Calculated properties

TiMnSn4 (space group P6222, #180) / r2SCAN / formation enthalpy -0.1 eV per atom
Ra3WO6 (space group Fm-3m, #225) / r2SCAN / formation enthalpy -2.7 eV per atom